With ωB97M-V/SMD//B3LYP-D4, we obtain for Si–Si bond cleavage in the silicon cluster model SiF3-SiH3 by HF2⁻ in the presence of NH4⁺ in aqueous solution (3 further explicit waters, etchant at 1 mol/L, its parts already together, associative path) (remark: this method missed its lab check; the change with temperature is unreliable) an activation free energy at 80 °C (largest rise from the reactants or any earlier minimum) of 59.5 kJ mol⁻¹ and a log₁₀(k_TST/s⁻¹) per bond (80 °C, [preassociated etchant] = 1 M) of 4.1.